First-principles data

Within r2SCAN, In4Sr3O9 (space group R32) is found to have a volume per atom of 14.8 Å³ per atom.